| Formula | System | Method | Remark | Reaction energy for separately adsorbed reactants and products [eV] |
|---|---|---|---|---|
| CCHCHCCHC* → CCHCHC* + CHC* on Ru(0001) precovered with 9.8 O atoms/nm² | 1.02 nm² cell | optB88-vdW//rev-vdW-DF2 | not checked against measurements | 0.51 |